Simulation summary

Formula, Space group, Functional, Remark, net magnetization [Bohr magnetons per atom]
Ca2Co2GaC, Immm, r2SCAN, -, 0.0
F8 Hf1 Hg1 Na2, "P222, #16", r2SCAN, -, 0.0
Mn1 S4 Y2, "Fd-3m, #227", r2SCAN, -, 0.0
CsBH4S4, P4/n, r2SCAN, -, 0.0
C11b NbSi2, I4/mmm, r2SCAN, -, 0.0
Ba1 I6 Tc1, "R-3m, #166", r²SCAN+rVV10, -, 0.0
Cu5 Na1 S3, "P6322, #182", r2SCAN, -, 0.0
Ti6Mn7H2, C2, r2SCAN, -, 0.4
V2Te2I, P3m1, r²SCAN+rVV10, the magnetic order is undecided, 1.0
Na1 Rh1 Te2, "R-3m, #166", r2SCAN, -, 0.0
O5 Sc2 Tc1, "C2/m, #12", r2SCAN, -, 0.2
HfTa2Ru2B2, Cmmm, r2SCAN, -, 0.0
Cd1 Hg1 K1, "Imm2, #44", r2SCAN, -, 0.0
FeCO3, C2/c, r²SCAN+U, -, 0.0
Be3 Cu1 Mn1 Zr1, "R3m, #160", r2SCAN, -, 0.3
Ga1 Ni6 Sn1, "P-6m2, #187", r²SCAN+rVV10, the magnetic order is undecided, 0.1